{"compound": "tetragonal Pt3NiAl4", "space_group": "P4/mmm", "method": "DFT (PBEsol)", "density of states within about 0.4 eV of the Fermi level [states/eV per atom]": 0.389}
{"compound": "rhombohedral tungsten diboride", "space_group": "R-3m", "system": "titanium substituting for tungsten, 25% Ti", "method": "DFT-LDA", "density of states within about 0.4 eV of the Fermi level [states/eV per atom]": 0.263}
{"compound": "tetragonal YAlSi", "space_group": "I4_1md", "system": "neutral interstitial argon atom, 30-atom cell", "method": "DFT (PBEsol)", "density of states within about 0.4 eV of the Fermi level [states/eV per atom]": 0.332}
{"compound": "TlAuSe", "space_group": "C2/m", "system": "Bi substituting for Se, 1 in 12", "method": "optPBE-vdW", "density of states within about 0.4 eV of the Fermi level [states/eV per atom]": 0.130}
{"compound": "orthorhombic Sc3RuGa2AlZn2", "space_group": "Amm2", "method": "DFT-LDA", "density of states within about 0.4 eV of the Fermi level [states/eV per atom]": 0.765}
{"compound": "Ti2Rh", "space_group": "I4/mmm", "system": "Nb substituting for Ti, 10% Nb", "method": "optB88-vdW", "density of states within about 0.4 eV of the Fermi level [states/eV per atom]": 0.676}
{"compound": "orthorhombic Pd5Pt7Al4", "space_group": "Amm2", "method": "TM", "density of states within about 0.4 eV of the Fermi level [states/eV per atom]": 0.577, "energy of mixing from Pt3Al and Pd3Al in the P4/mbm structure [meV/atom]": -5.112}
{"compound": "orthorhombic Ir3Ni5", "space_group": "Cmmm", "system": "neutral missing nickel atom (site 2 of 3), 32-atom cell", "method": "vdW-DF-C09", "density of states within about 0.4 eV of the Fermi level [states/eV per atom]": 1.564}